First-principles data

silicon carbodiimide nitride in Aea2, Pt in an interstitial position (Pt$_\text{i}$)
functional: HSE06
minimum Pt–N interatomic distance in charge state +2: 2.07 Å
minimum Pt–C interatomic distance in charge state 0: 2.04 Å
minimum Pt–C interatomic distance in charge state -1: 1.93 Å
minimum Pt–C interatomic distance in charge state -2: 2.01 Å
minimum Pt–C interatomic distance in charge state -4: 1.88 Å